At the r2SCAN level, monoclinic rubidium uranium oxide (Rb2U2O7) [No. 12] shows a density of 6.13 g/cc and an E_coh of 5.96 eV per atom.

At the r2SCAN+rVV10 level, tetragonal BiScO2Cl2 [No. 99] shows a net magnetic moment μ of 0.0 μB per atom.

According to HSE06, Cs2ThBr6 [Fm-3m] has a calculated minimum direct band gap of 5.25 eV.

According to PBE, hexagonal zirconium bromide (ZrBr) [No. 187] has a net magnetic moment μ of 0.0 μB per atom.

At the r2SCAN+U level, BaGdMo2O6 [P21] shows a net magnetic moment μ of 0.6 μB per atom.

According to LDA, cubic lutetium gold germanide (LuAuGe) [No. 216] (compare: structure) has a band gap calculated within the local density approximation of 0.00 eV.

At the r2SCAN level, tetragonal Mn3Zn2 intermetallic [No. 139] shows an average volume per atom of 14 Å^3/atom.

At the r2SCAN+rVV10 level, rhombohedral Co(IO3)3 [No. 148] shows an average volume per atom of 15 Å^3/atom.

At the r2SCAN level, tetragonal cobalt selenide (Co3Se2) [No. 134] shows a formation energy of 0.1 eV per atom.

At the r2SCAN+rVV10 level, triclinic Cs4CrSiP4 [No. 2] shows a net magnetic moment μ of 0.0 μB per atom.

According to r2SCAN, monoclinic silver vanadium fluoride (Ag6V2F9) [No. 15] has an average volume per atom of 14 Å^3/atom.

At the r2SCAN+rVV10 level, TlSbTe2 [R-3m] shows a density of 7.22 g/cc, a ΔE vs. competing phases of -27 meV/atom and an E_coh of 2.76 eV per atom. In the lab, it shows a density of 7.26 g/cm³.

According to r2SCAN+rVV10, Rb2K2AuSb [P-6m2] has a B0 of 15 GPa.

At the r2SCAN level, monoclinic lead lutetium osmium oxide (Pb2LuOsO6) [No. 14] shows a formation energy of -1.9 eV per atom.

According to r2SCAN, tetragonal Co2Ni3Al6 intermetallic [No. 123] has a shear modulus G of 101 GPa and a Young's modulus of 249 GPa.

At the r2SCAN+rVV10 level, tetragonal Rb2TiI2Br4 [No. 139] shows a calculated energy gap of 1.3 eV.

According to r2SCAN+U, cubic niobium vanadium fluoride (NbVF6) [No. 225] has a largest local moment of 2.18 Bohr magnetons and a Js of 0.00 T.

At the r2SCAN level, orthorhombic BeSiO3 [No. 73] shows a calculated minimum direct band gap of 6.47 eV.

According to r2SCAN+rVV10, monoclinic W2Te3S [No. 6] has a formation energy of -0.3 eV per atom.

At the r2SCAN level, tetragonal Ti2Pd2In intermetallic [No. 127] shows a density of 8.30 g/cc, a ΔE vs. competing phases of 8 meV/atom, an E_coh of 4.53 eV per atom and a total DOS at the Fermi energy of 0.79 per eV per atom.

At the PBE level, monoclinic Y2Ge2O7 [No. 12] shows a net magnetic moment μ of 0.0 μB per atom.

At the HSE06 level, CuB2AsS2 [I-4m2] shows a calculated energy gap of 1.1 eV.

According to DD-r2SCANH with spin-orbit coupling, orthorhombic NaGe2N3 [No. 36] has a DD-r²SCANH Eg(min. direct) − Eg(fundamental) of 0.13 eV.

According to r2SCAN+U, Ruddlesden–Popper Sr2FeO3F has a net magnetic moment μ of 0.0 μB per atom.